{"compound": "pristine TiN(100)", "system": "N atom (in C4H12NSi; bonded to H, C and Si, and to Ti of the surface) of the adsorbed product of the step SiH2(NHtBu)2 → SiH2(NHtBu)* + NHtBu*, adsorbate coverage of 0.86 per nm²", "method": "r2SCAN on r2SCAN+rVV10 geometries", "remark": "the program warned about the relaxation's electronic state; the product may have lower forms; the hole is probably overscreened in this small cell", "Bader charge of N (with the core hole, counting its charge) [e]": -1.44, "adsorbate's gain of Bader electrons with the core hole (which overstates the charge transfer)": 0.55}
{"compound": "wurtzite GaN", "space_group": "P63mc", "system": "F on N's site next to Sc on Ga's site, charge +2, atom: N with 3 Ga at 1.94 to 1.96 Å and 1 Sc at 2.05 Å, 2.0 Å from the defect", "method": "r2SCAN", "Bader charge of N (ground state) [e]": -1.65, "change in the Bader charge of N (from the perfect crystal) [e]": -0.04}